First-principles data

Hg4STe3 (R3m), Cd substitutional on Hg (CdHg) (site 4 of 4), 1 of 16 replaced / hybrid DFT (HSE06) (remark: doubtful: it includes the strain energy of another functional's geometry) / substitution energy E_sub: -0.71 eV
Ca2PtNiN (P4/mmm), Pb substituting for Pt, 1 in 6 / r2SCAN+SOC / substitution energy E_sub: 0.79 eV
Ta4SnC2As (P-6m2), Zr substituting for Ta (site 1 of 2), 1 in 16 / r2SCAN+SOC / substitution energy E_sub: -1.04 eV
Y6Se2S3 (C2/m), Hf substitutional on Y (HfY) (next to 6 S), 1 of 18 replaced / PET-OMat-S (machine-learned potential) / substitution energy E_sub: 1.93 eV
Hg7Se2Te5 (P1), Sb substitutional on Hg (SbHg) (site 5 of 7), 1 of 14 replaced / BEEF-vdW (remark: doubtful: it includes the strain energy of another functional's geometry) / substitution energy E_sub: 0.65 eV
spinel Mg2GeO4, C substitutional on O (CO), 1 of 32 replaced / DFT-PBEsol / substitution energy E_sub: 8.09 eV
Sc2Rh5B2Si (P4/mbm), Ge substitutional on Si (GeSi), 1 of 4 replaced / vdW-DF2 (remark: doubtful: it includes the strain energy of another functional's geometry) / substitution energy E_sub: 0.40 eV
K3Na3Nb8P5O35 (R32), N substituting for O (site 6 of 7), 1 in 35 / DFT-PBEsol / substitution energy E_sub: 2.99 eV
InGaAl2O6 (R-3), Ti substituting for In, 1 in 4 / DFT (r2SCAN) (remark: doubtful: the run may have ended in a false, metastable or unconverged electronic or spin state) / substitution energy E_sub: -3.01 eV
In7GaAs6Sb2 (Pm), Pb substitutional on In (PbIn) (site 6 of 7), 1 of 14 replaced / r2SCAN+rVV10+SOC (remark: doubtful: it includes the strain energy of another functional's geometry) / substitution energy E_sub: 1.34 eV
InAlTe3 (R3m), Ge substitutional on Al (GeAl), 1 of 7 replaced / rVV10 / substitution energy E_sub: 0.39 eV
NbCl3I (C2/m), Se substitutional on Cl (SeCl) (2-fold site), 1 of 18 replaced / HSE06+D3(BJ) (remark: doubtful: it includes the strain energy of another functional's geometry) / substitution energy E_sub: 1.68 eV